Q: What does r²SCAN give for Au3 Bi1 F6 (Im-3m)?
A: The net moment is 0.00 μB/atom.

Task: estimate the r2SCAN0 result for B2 Mg1 O4 (C2).
Answer: theoretical least direct gap 10.28 eV and density 3.43 g/cm³

Q: What does HSE06 give for Bi1 I4 Sn1 Sr1 (R-3m)?
A: The theoretical least direct gap is 0.36 eV.

Q: What does PBE give for Ge1 Ta2 (Pnma)?
A: The density is 14.03 g/cm³, the energy above competing phases is 3 meV/atom, the cohesive energy is 6.99 eV/atom and the states at Fermi level is 0.38 per eV per atom.

Q: What does r²SCAN give for F1 O1 Tl1 (P4/nmm)?
A: The net moment is 0.00 μB/atom.

Q: What does r²SCAN give for ordered Sr<sub>0.5</sub>Ca<sub>0.5</sub>Rh<sub>2</sub>B<sub>2</sub> (F222)?
A: The volume is 14.7 Å³/atom.

Q: What does r2SCAN+U give for Cl3 K1 Mn1 (Pnma)?
A: The theoretical band gap is 4.66 eV.

Task: estimate the r²SCAN result for Na5LiSb2 (P-4m2).
Answer: net moment 0.00 μB/atom

Q: What does PBEsol+DMFT at 600 K, paramagnetic give for Co2 Na1 Ni1 O6 (C2/m) (double counting: following, kelvin: 600)?
A: The paramagnet's gap by DMFT is 0.0 eV, the mass enhancement by DMFT is 1.9, the electronic heat capacity coefficient γ by DMFT, per formula unit is 66.7 mJ/(mol K²), the paramagnet's largest lasting local moment along one axis by DMFT is 0.5 μB and the largest instantaneous local moment along one axis by DMFT is 1.38 μB.

Task: estimate the HSE06 result for Rb1 Te4 Tl3 (I422).
Answer: theoretical band gap 1.07 eV

Q: What does r²SCAN give for B6 Eu1 Ta1 W1 (Imm2)?
A: The density is 9.92 g/cm³, the energy above competing phases is 74 meV/atom, the cohesive energy is 6.64 eV/atom and the states at Fermi level is 0.34 per eV per atom.

Task: estimate the PBE result for AgF4 (P21/c).
Answer: volume 16.6 Å³/atom

Task: estimate the r²SCAN result for Ag3 Cu1 F6 (Fm-3m).
Answer: theoretical least direct gap 0.38 eV

Task: estimate the r2SCAN+U result for Cl6 Hg1 K2 Mn1 (I4/m).
Answer: density 3.44 g/cm³

Q: What does r²SCAN give for O3-NaCoO<sub>2</sub> (R-3m)?
A: The net moment is 0.00 μB/atom.

Q: What does r²SCAN give for C2 Eu1 O6 Rb2 (R-3m) (remark: the magnetic order is undecided)?
A: The largest atomic moment is 6.74 μB, the magnetisation is 0.47 T and the lead of parallel spins over the best other order is 0.0 meV per magnetic atom.

Task: estimate the r²SCAN result for EuAuIn2 (Cmcm).
Answer: net moment 1.77 μB/atom

Task: estimate the r²SCAN result for Mn3Ni4Al (Im-3m).
Answer: bulk modulus 159 GPa

Task: estimate the r²SCAN result for Co1 Ga1 Ru1 Ti1 (F-43m).
Answer: volume 13.0 Å³/atom

Q: What does r2SCAN+D4 give for ordered Cd<sub>0.5</sub>Zn<sub>0.5</sub>O<sub>2</sub>H<sub>2</sub> (P2<sub>1</sub>)?
A: The density is 4.58 g/cm³ and the energy above competing phases is 33 meV/atom.

Q: What does r2SCAN+U give for LiVSi<sub>2</sub>O<sub>6</sub> clinopyroxene (C2/c)?
A: The theoretical band gap is 1.84 eV.

Q: What does r2SCAN+D3 give for Hg11Br4Cl2 (C2/m)?
A: The net moment is 0.00 μB/atom.

Q: What does r2SCAN+U+rVV10 give for VO (P63/mmc)?
A: The largest atomic moment is 2.10 μB, the magnetisation is 0.00 T and the lead of parallel spins over the best other order is -528.4 meV per magnetic atom.

Task: estimate the r²SCAN result for Ga9 Pd2 U3 (Immm).
Answer: theoretical band gap 0.00 eV